Simulation summary

A dilute Al dopant in cubic Ti3Sb was studied in r2SCAN (remark: it replaces Sb), where its enthalpy of solution at saturation equals 0.31 eV and its change in volume on solute incorporation equals -1.9 Å³ per solute atom. Within r2SCAN+rVV10, a dilute Y solute in In8SbAs7 (F-43m) (remark: it replaces In) is found to have an enthalpy of solution at saturation of 1.56 eV and a change in volume on solute incorporation of 11.1 Å³ per solute atom. A dilute Pd dopant in Heusler FeCo2Si was studied in r2SCAN (remark: it replaces Si), where its enthalpy of solution at saturation equals 0.95 eV, its change in volume on solute incorporation equals 1.2 Å³ per solute atom and its magnetic moment m of the solute equals 0.1 Bohr magnetons. A dilute Mg dopant in RhHf (Pm-3m, no. 221) was studied in r2SCAN (remark: it replaces Hf), where its enthalpy of solution at saturation equals -0.01 eV and its change in volume on solute incorporation equals -2.6 Å³ per solute atom. Within r2SCAN, a dilute Cu dopant in Ti3SiN (Cmcm, no. 63) (remark: it replaces Si) is found to have an enthalpy of solution at saturation of 0.05 eV and a change in volume on solute incorporation of 0.8 Å³ per solute atom. Within r2SCAN, a dilute Mn dopant in Ru7W (P-6m2, no. 187) (remark: it replaces Ru) is found to have an enthalpy of solution at saturation of 0.41 eV, a change in volume on solute incorporation of -0.2 Å³ per solute atom and a magnetic moment m of the solute of 3.2 Bohr magnetons. A dilute As dopant in A15 Cr3Ge was studied in r2SCAN (remark: it replaces Ge), where its enthalpy of solution at saturation equals 0.93 eV and its change in volume on solute incorporation equals -1.1 Å³ per solute atom. A dilute Ti dopant in Ir3Ba2O9 (I23, no. 197) was studied in r2SCAN (remark: it replaces Ir), where its enthalpy of solution at saturation equals 1.30 eV and its change in volume on solute incorporation equals -1.3 Å³ per solute atom. Within r2SCAN, a dilute Ga dopant in D88 Zr5Si3 (remark: it replaces Si) is found to have an enthalpy of solution at saturation of -0.04 eV and a change in volume on solute incorporation of 2.7 Å³ per solute atom. A dilute Al solute in FeB-type TiSi (Pnma) was studied in r2SCAN (remark: it replaces Si), where its enthalpy of solution at saturation equals 0.55 eV and its change in volume on solute incorporation equals 3.9 Å³ per solute atom. Within r2SCAN, a dilute Te dopant in MnScSi2 (Pbam, no. 55) (remark: it replaces Si) is found to have an enthalpy of solution at saturation of 1.84 eV and a change in volume on solute incorporation of 10.2 Å³ per solute atom. A dilute Ti dopant in C14 Laves phase Cu3Mg2Si was studied in r2SCAN (remark: it replaces Mg), where its enthalpy of solution at saturation equals 0.57 eV and its change in volume on solute incorporation equals -3.1 Å³ per solute atom.